Calculated properties

* W5N6 (P6_3/mcm): DFT (r2SCAN) shear modulus 198 GPa, Young's modulus 496 GPa
* Hf2AsTe2 (R-3m): r²SCAN+D4 shear modulus 25 GPa, Young's modulus 62 GPa
* YWN2 (Pnma): r²SCAN+rVV10 shear modulus 165 GPa, Young's modulus 406 GPa
* Ti2NbTl (P4/mmm): DFT (r2SCAN) shear modulus 51 GPa, Young's modulus 133 GPa
* Sc8NiCu2 (C2/m): DFT (r2SCAN) shear modulus 36 GPa, Young's modulus 93 GPa
* Na3Fe5O9 (C2/c): r²SCAN+rVV10 shear modulus 37 GPa, Young's modulus 97 GPa
* SrHgGe (P6_3mc): DFT (r2SCAN) shear modulus 30 GPa, Young's modulus 73 GPa
* Co5Fe3(PO4)6 (P-1): r²SCAN+U shear modulus 55 GPa, Young's modulus 144 GPa
* TaNiAs (Pnma): DFT (r2SCAN) shear modulus 75 GPa, Young's modulus 200 GPa
* BaAs2S4 (P2_1/c): r²SCAN+rVV10 shear modulus 18 GPa, Young's modulus 45 GPa
* FeBe3Cd4Sn8P16 (I-4): DFT (r2SCAN) shear modulus 37 GPa, Young's modulus 95 GPa
* AgIn2AlSb2Te2 (P-4m2): r²SCAN+rVV10 shear modulus 19 GPa, Young's modulus 50 GPa
* RbLiZn2O3 (P4_2/mnm): r²SCAN+rVV10 shear modulus 39 GPa, Young's modulus 102 GPa
* Ru2SiB2 (I4/mmm): DFT (r2SCAN) shear modulus 177 GPa, Young's modulus 443 GPa
* LiYSc2Te4 (I4/mmm): r²SCAN+rVV10 shear modulus 35 GPa, Young's modulus 87 GPa
* NaScP2S6 (Fdd2): DFT (r2SCAN) shear modulus 9 GPa, Young's modulus 24 GPa